Computed values

Task: estimate the HSE06 hybrid DFT result for a neutral S_{Sn} center (site 5 of 8) in Sn8Ge2S9Se (P1) (40-atom cell, from the pure elements) (remark: doubtful: it includes the strain energy of another functional's geometry).
Answer: E_form 1.60 eV

Q: What does HSE06 hybrid DFT give for the ZrPdIn2(0 0 1) surface (Cmcm) (10.4 Å film)?
A: The calculated band gap Eg is 0.00 eV.

Q: What does SevenNet-0 (machine-learned potential) give for a Cd_{Al} center (site 2 of 2) in InAl2B2As5 (Cm) (1 in 6)?
A: The ΔE_sub is 1.00 eV.

Q: What does DFT (PBEsol) give for the HfIr2Zn(1 1 0) surface (Fm-3m) (8.8 Å film)?
A: The work function is 4.59 eV.

Q: What does r2SCAN meta-GGA give for the HfGe2(0001) surface (P6_222) (7.0 Å film) (remark: doubtful)?
A: The electronic DOS in a window of about ±0.2 eV centered on the Fermi energy is 0.618 states/eV per atom.

Task: estimate the OFR2 result for a (100) film of TiPdNiAu (about 8 Å thick, with Cd for the outermost Au).
Answer: electronic DOS in a window of about ±0.2 eV centered on the Fermi energy 0.715 states/eV per atom

Task: estimate the DFT (PBEsol) result for BaMgPt2Al (I-4m2).
Answer: second-order elastic constant C33 123.8 GPa, second-order elastic constant C44 31.40 GPa, ν (Hill average) 0.355, polycrystalline P-wave velocity 3.622 km s⁻¹, transverse acoustic velocity vT in polycrystalline form 1.717 km s⁻¹ and Debye temperature from elastic wave velocities 207.8 K

Q: What does HSE06 hybrid DFT give for the NiSn6Bi(1 1 0) surface (C2/m) (17.1 Å film) (remark: doubtful: it includes the strain energy of another functional's geometry)?
A: The specific surface energy is 0.52 J m⁻².

Q: What does rVV10 give for Cl substituting for F (site 6 of 6) in ZnAs2F12 (P-1) (1 in 36)?
A: The ΔE_sub is 2.01 eV.

Q: What does r2SCAN+rVV10 give for Sr3IrC3P2N (Pm)?
A: The volume per atom is 21.2 A^3/atom.

Q: What does rVV10 give for a 2D slab of ZrSnS2Se2 (Pmn2_1) (3 layers) (remark: doubtful)?
A: The IP is 6.25 eV.

Q: What does r2SCAN meta-GGA give for a neutral Se-on-Te antisite in Ge4S2SeTe (R3m) (32-atom cell)?
A: The mean radial displacement of the defect's first coordination shell (positive outward) is -0.054 Å and the maximum host-atom displacement is 0.092 Å.